First-principles data

According to r²SCAN+U, AgTiO2 [C2/m] (remark: the magnetic order is undecided) has a largest atomic moment of 0.18 μB, a magnetisation of 0.01 T, a size of the spin polarisation at Fermi level of 33 % and a lead of parallel spins over the best other order of 0.0 meV per magnetic atom. According to r2SCAN, orthorhombic In₂MoO₆ [Pbcn] has a density of 6.27 g/cm³, an energy above competing phases of 34 meV/atom and a cohesive energy of 4.99 eV/atom. According to r2SCAN, Zr9C8Sb2 [R-3m] has a volume of 15 Å³ per atom. At the r2SCAN level, Ca3Zr4As3 [Cmcm] shows a density of 5.02 g/cm³, an energy above competing phases of 72 meV/atom, a cohesive energy of 4.72 eV/atom and a states at Fermi level of 0.31 per eV per atom. According to r²SCAN+rVV10, monoclinic PtOF₂ [P2₁/c] has an energy above competing phases of 6 meV/atom and a cohesive energy of 3.84 eV/atom. At the r²SCAN+rVV10 level, tetragonal Mg₂SbI [I-42d] shows a density of 3.47 g/cm³, an energy above competing phases of 148 meV/atom and a cohesive energy of 2.59 eV/atom. At the r2SCAN level, a (110) slab of orthorhombic ScSiO₂N [Pna2₁] shows a surface energy of 1.4 J/m². At the r2SCAN level, the (210) surface of TiMo2Si [P42/mmc] shows a surface energy of 2.7 J/m². According to r2SCAN, orthorhombic Ti₂AuGa [Pmm2] has a density of 9.15 g/cm³, an energy above competing phases of 11 meV/atom, a cohesive energy of 4.40 eV/atom and a states at Fermi level of 0.56 per eV per atom. At the r2SCAN level, orthorhombic Zr₂WMn₂Fe [Cmcm] shows a volume of 16 Å³ per atom. At the PBEsol level, orthorhombic MnCu₂ [Pbcm] (compare: mixture) shows a volume in PBEsol of 11.57 Å³ per atom, a formation energy in PBEsol of 0.109 eV per atom and a largest moment on an atom in PBEsol of 2.60 μB. According to r2SCAN, InAl3O6 [Pna21] has a formation energy of -2.9 eV per atom. According to HSE06, tetragonal Bi₂TcO₅ [P4/ncc] has a calculated least direct gap of 1.88 eV. According to PBEsol, tetragonal YFe₂Al₂C [P4/mmm] has a net magnetic moment of 0.0 μB per atom. According to r²SCAN+rVV10, ilmenite-type CaPbO₃ has a net magnetic moment of 0.0 μB per atom. At the r2SCAN level, tetragonal Sr₈Ti₈C₉ [P4/nmm] (remark: the magnetic order is undecided) shows a largest atomic moment of 0.07 μB, a magnetisation of 0.02 T and a size of the spin polarisation at Fermi level of 11 %. At the r2SCAN level, triclinic YZnGaO₄ [P-1] shows a volume of 12 Å³ per atom. At the r²SCAN+U level, NiCo3F12 [C2/c] shows a largest atomic moment of 3.11 μB, a magnetisation of 0.00 T and a lead of parallel spins over the best other order of -63 meV per magnetic atom. At the HSE06 level, rhombohedral Ba₃Sb₂O₈ [R-3m] (remark: the crystal is unstable) shows an energy to give off O2 of 2.35 eV per molecule. According to r²SCAN+U+rVV10, triclinic FeTiSnO₆ [P-1] has a volume of 12 Å³ per atom. At the r2SCAN level, monoclinic TcOsSb₄ [P2/m] shows a net magnetic moment of 0.2 μB per atom. At the r²SCAN+U level, tetragonal BeMnO₂ [I-42d] shows a calculated band gap of 2.8 eV. According to r2SCAN, triclinic Al₂Si₂O₇ [P-1] has a shear modulus of 169 GPa and a Young's modulus of 418 GPa. According to HSE06 fit to orders, hexagonal Fe₆In₇GaO₂₁ [P6₃/m] (transition: Néel) has a Curie-Weiss temperature by the fit to orders in HSE06 of -846 K.